Computed values

At the HSE level, Ir2AuZn3 in Cmmm shows a lowest optical phonon at the zone centre (negative if imaginary) of 71.07 cm⁻¹. At the GGA-PBEsol level, MgAu2SnTe4 in I-4 shows a lowest optical phonon at the zone centre (negative if imaginary) of 19.59 cm⁻¹. At the r²SCAN level, RuCo2Ni2 in R-3m (+1.6% biaxial strain in the (0001) plane) shows a lowest optical phonon at the zone centre (negative if imaginary) of 79.69 cm⁻¹. At the optPBE-vdW level, Mo2GaC in R3m shows a lowest optical phonon at the zone centre (negative if imaginary) of 109.9 cm⁻¹. At the DFT-LDA level, ScSeF in P63/mmc shows a lowest optical phonon at the zone centre (negative if imaginary) of 100.8 cm⁻¹. According to HISS, InGaAsP in P-4m2 (-0.75% uniaxial deformation along [001]) has a lowest optical phonon at the zone centre (negative if imaginary) of 58.86 cm⁻¹. According to r²SCAN, LaLuV2O8 in I-4m2 (-0.5% equibiaxial strain in (001)) has a lowest optical phonon at the zone centre (negative if imaginary) of 67.04 cm⁻¹, a mean electronic relative permittivity of 4.059, a long-wavelength refractive index (mean over directions) of 2.015 and a birefringence (extraordinary less ordinary index) of 0.187. According to GGA-PBEsol, niobium mononitride in I4_1md has a lowest optical phonon at the zone centre (negative if imaginary) of 222.9 cm⁻¹.